DFT results

As1 Ga5 P2 Sb2 in I4̄m2 was studied in DFT-r2SCAN, where its median energy of optical transitions equals 4.016 eV.